First-principles data

[r2SCAN+rVV10] silver zirconium chloride (AgZrCl7) in #2: total magnetic moment per atom = 0.0 μB/atom
[HSE06] zinc hafnium titanium nitride (Zn2HfTiN4) in #6: total magnetic moment per atom = 0.0 μB/atom
[r²SCAN] potassium copper fluoride (KCu2F6) in #109: total magnetic moment per atom = 0.0 μB/atom
[LDA] Gd-Mg-Tl compound GdMgTl2 in #225: total magnetic moment per atom = 0.0 μB/atom
[r2SCANh] infinite-layer SrCuO2 in P4/mmm: total magnetic moment per atom = 0.0 μB/atom
[r2SCAN+rVV10] barium platinum scandium sulfide (BaPtSc2S6) in #2: total magnetic moment per atom = 0.0 μB/atom
[r2SCAN+rVV10] Sr3O2Cl2 in #166: total magnetic moment per atom = 0.0 μB/atom
[GGA-PBE] Nb-Rh compound NbRh in #51: total magnetic moment per atom = 0.0 μB/atom
[r²SCAN] Ca-Pt-Zn compound CaPt2Zn3 in #63: total magnetic moment per atom = 0.0 μB/atom
[r²SCAN] Zr-Ir-Pt-Cu compound Zr2Ir3PtCu2 in #65: total magnetic moment per atom = 0.0 μB/atom
[r²SCAN] Ce2Ir5B2 in R-3m (remark: the magnetic order is undecided): total magnetic moment per atom = 0.1 μB/atom
[GGA-PBE] C40 vanadium disilicide: total magnetic moment per atom = 0.0 μB/atom
[r2SCAN+D4] Cd(OH)2 (cadmium hydroxide) in #44: total magnetic moment per atom = 0.0 μB/atom
[r2SCAN+rVV10] potassium platinum antimonide (K3Pt3Sb2) in #166: total magnetic moment per atom = 0.0 μB/atom
[vdW-DF-cx] SnSe (tin selenide) in #164: total magnetic moment per atom = 0.0 μB/atom
[r²SCAN] potassium beryllium antimonide (K4BeSb2) in #166: total magnetic moment per atom = 0.0 μB/atom